Simulation summary

PbSrNa2Br6 (space group R3, #146) was studied in PET-OMAD-S (machine-learned potential), where its compression modulus equals 19 GPa.
B4N2PAs (space group P3m1, #156) (under an applied pressure of 3 GPa) was studied in HISS (remark: without LO-TO splitting), where its maximum zone-center phonon frequency (no LO-TO splitting) equals 1117 1/cm.
Cu2MgPd3 (space group P-3m1, #164) (in the unit cell of Pd3AgCu2) was studied in r2SCAN+D3(BJ), where its average DOS within approximately ±0.2 eV of the Fermi level equals 0.394 states/eV per atom.
Within DFT-HSE06, CdMg3SSeTe2 (space group Cm, #8) is found to have a calculated lowest direct bandgap of 2.395 eV.